Simulation summary

| formula | symmetry | system | method | result |
|---|---|---|---|---|
| HgTl2PbCl4 | C2/m | -1% isotropic strain within the (100) plane | r2SCAN meta-GGA | volume per atom 31.0 Å³/atom |
| magnesium germanium nitride | P6_3/mmc | fixed FeGeN2 cell | OFR2 | density of electronic states g(E) within roughly 0.2 eV on either side of the Fermi level 0.645 states/eV per atom |